Simulation summary

| compound | symmetry | system | theory | remark | result |
|---|---|---|---|---|---|
| amorphous 3:2:1 indium-gallium-zinc oxide | - | nearest metal to an H on metal at an O vacancy holding one H (charge -1; with two electrons trapped on metals) | LAK on r²SCAN geometries | such values missed their lab check, which had only other elements; a learned potential made the glass; most sites may ionize in a larger cell; some sites include a lasting rearrangement of the glass; most sites are probably less stable than at charge +1 | site-averaged magnitude of C_Q for ¹¹⁵In (4 sites with In in that position) 237 MHz; min. absolute ¹¹⁵In QCC (C_Q, 4 In sites) 111 MHz; max abs(C_Q) for ¹¹⁵In over 4 sites where that atom is In 367 MHz; 1σ width of the distribution of indium-115 quadrupolar coupling (C_Q) magnitudes over 4 In sites 122 MHz |
| O vacancy with 2 N in place of 2 O beside it near the interface of amorphous Al2O3 on bixbyite In2O3(001) | - | a-Al2O3 side of interface 1, d = 0.1 Å | r2SCAN | one site in one model; a metastable level in HSE06; includes a wider rearrangement of the stack; the same calculation in HSE06 missed its lab check | (+2/+1) charge-transition level measured from the valence-band top of bixbyite In2O3 0.87 eV; (+1/0) charge-transition level measured from the valence-band top of bixbyite In2O3 1.01 eV |
| gas-phase silylation Si(CH3)3(N(CH3)2) + SiH4 → CH3N(CH3)Si(CH3)2SiH3 + CH4 | - | - | ωB97X-D3(BJ) | - | entropy of activation at 298 K with respect to the free reactants (singlet channel, 1 bar standard state) -156.4 J/(mol K); change in zero-point energy on going from the free reactants to the singlet transition state 1.9 kJ mol⁻¹ |
| N on O's site in amorphous Ga-Zn oxide (Ga:Zn = 1:5) | - | at an O site originally bonded to Zn at 1.89 Å, Zn at 1.94 Å, Zn at 1.96 Å, Zn at 2.19 Å | r2SCAN | a learned potential made the glass; not checked against measurements, and a related check on crystals missed; the RPA puts such levels lower in energy; one site in one model | transition level (+1/−1) below E_c 0.64 eV |
| amorphous In-Zn oxide (In:Zn = 1:2) | - | In atom (bonded to 6 O at 2.09 to 2.54 Å), defect-free, quenched sample 2 | r²SCAN with semicore states | such values missed their lab check, which had only other elements; a learned potential made the glass | C_Q(¹¹⁵In) 177 MHz |
| W on the Si site at the (110) twin boundary in MnP-type NiSi | - | 0.68 nm² per solute atom | RPBE | not checked against measurements; the fracture surfaces are metastable | Rice-Wang change in work of separation per solute atom, solute at its most stable site on either fracture surface (negative if embrittling) -0.09 eV |
| shorted thin-film capacitor of wurtzite-structured Al0.67Sc0.33N(0001) with Ti-terminated TiN(111) as top and bottom electrodes | - | 8 cation planes thick, ordered alloy with zigzag chains of the rarer cation, rock-salt TiN strained to fit the film, abrupt single-domain model, with 2/3 N added for each outermost cation at its top interface, polarized toward the top interface, planes counted from the interface that the polarization points away from | r²SCAN+rVV10 | not checked against measurements; the electrode is strained by up to 5.6% | local cation–anion polar displacement normal to the interface at cation plane 1 0.63 Å; local cation–anion polar displacement normal to the interface at cation plane 2 0.52 Å; local cation–anion polar displacement normal to the interface at cation plane 3 0.53 Å; local cation–anion polar displacement normal to the interface at cation plane 4 0.54 Å; local cation–anion polar displacement normal to the interface at cation plane 5 0.53 Å; local cation–anion polar displacement normal to the interface at cation plane 6 0.53 Å |
| amorphous InGaZnO4 of low density (5.24 g/cm³) | - | O atom (of a hydroxyl; neighbours Ga at 1.85 Å (which has 4 O), In at 2.18 Å (5 O); H at 0.992 Å; 0.99 Å from the defect) at interstitial H (charge -1; as a hydroxyl; nearest metals Ga at 2.5 Å, In at 2.6 Å, Zn at 2.8 Å, In at 3.0 Å and In at 3.1 Å) | r²SCAN ΔSCF | a learned potential made the glass; metals trap two of the electrons, and in HSE06 such forms are almost never as stable as charge +1; without the cell's charged background, about 0.2 eV higher per unit of positive charge | O 1s core-level binding energy shift relative to the O average in the defect-free film 0.84 eV |
| gaseous HfCl2Br | - | name: bromodichlorohafnium | binary-encounter-Bethe (BEB) theory on Hartree-Fock orbitals with an ωB97M-V threshold | not checked against measurements; Hartree-Fock's electronic state may differ from DFT's | total electron ionization (EI) cross-section maximum 13.8 Å²; electron energy E_max at peak ionization cross section 67 eV |
| bond-breaking step that turns adsorbed CH3NHCCH2 into adsorbed CH2CNHCH2 plus hydrogen adatom on Co/Si-terminated CoSi(100) | - | - | harmonic transition-state theory on RPBE//rev-vdW-DF2 | - | log10 of the forward rate coefficient in s⁻¹ at 200 °C 2.3; log10 of the forward rate coefficient in s⁻¹ at 300 °C 4.1; log10 of the forward rate coefficient in s⁻¹ at 400 °C 5.4; log10 k_b (s⁻¹ per site, unit coverages) at 300 °C 7.9 |
| H-terminated Si0.5Ge0.5(100)-(2×1) (one H per dimer atom) | - | F atom (in F4S, which has no bond to the surface; bonded to S; F-S 1.56 Å; one of 2 alike) of reacted SF6 (split into F4S (with no bond to the surface) and 2 × F (on Si)), adsorption density 0.82 nm⁻² | r²SCAN ΔSCF on r²SCAN+rVV10 geometries | not checked against measurements; one random arrangement of the alloy; other products may be lower; less sure, as electrons probably drifted into a level that the hole pulls down; a charge-transfer final state, so the main line may lie higher | F 1s binding energy shift relative to F bonded to S in gas-phase SF6 -2.18 eV; screening term in ΔE_B(F 1s) relative to S-bound F in SF6(g) -2.46 eV |
| WSi2 (C11b), (103)[010] symmetric tilt GB, Si on W site | - | antisite on the W sublattice, 2.0 Å from the boundary plane, areal density 1/1.00 nm⁻² | r2SCAN | not checked against measurements | segregation energy relative to a substitutional site in bulk WSi2 (negative = favorable segregation) -1.56 eV |
| MgO | Fm-3m | recoiling Mg atom, bonded to 6 O, 184-atom cell at 0 K, kicked about 3° off [110], 43° from pointing at a bonded neighbour, on a line that passes 0.1 Å from the Mg atom 3.0 Å ahead, one trajectory after a recoil of 35.7 eV | r²SCAN molecular dynamics | - | recoil atom kinetic energy after 3.34 fs 33.50 eV; recoil atom kinetic energy after 4.69 fs 31.21 eV; recoil atom kinetic energy after 6.76 fs 26.52 eV; recoil atom kinetic energy after 10.54 fs 17.00 eV; recoil atom kinetic energy after 15.17 fs 3.56 eV; recoil atom kinetic energy after 23.27 fs 0.22 eV |
| β-Si3N4 | P63/m | As on Si's site, charge +1, no free-carrier scattering, 1e20 defects/cm³ | HSE06 (partly with r²SCAN force constants) + T-matrix and Boltzmann transport | the same calculation in r2SCAN missed its lab check on dopants that give free carriers; the defect's scattering is probably a little low; this method makes the pure crystal's conductivity far too high | average rate of phonon scattering by defects at 2 THz 0.44 ns⁻¹; average rate of phonon scattering by defects at 3 THz 4.0 ns⁻¹; average rate of phonon scattering by defects at 4 THz 12 ns⁻¹; average rate of phonon scattering by defects at 6 THz 100 ns⁻¹; average rate of phonon scattering by defects at 8 THz 85 ns⁻¹; average rate of phonon scattering by defects at 12 THz 78 ns⁻¹ |
| AlSb | - | P_Al center, neutral charge state | HSE06 | its small supercell probably lowers the symmetry; from a small supercell, whose images affect the defect strongly | d_P–Sb (3 nearest Sb) 2.70 Å; stretching force constant between phosphorus and each of its 3 nearest antimony atoms 3.2 eV/Å²; distance between P and its 4th closest Sb neighbour 2.71 Å; k_stretch(P–Sb) for the 4th nearest Sb 2.8 eV/Å² |
| monoclinic HfO2 | P21/c, No. 14 | W_Hf center, net spin moment: 1 μB for charge +1, 2 μB for charge 0 | HISS + one-dimensional multiphonon theory with HSE06 coupling | other routes probably dominate; such values missed their lab check badly, and real capture can be far faster | σ_n (direct multiphonon, 300 K, q = +1) 7.5e-20 cm² |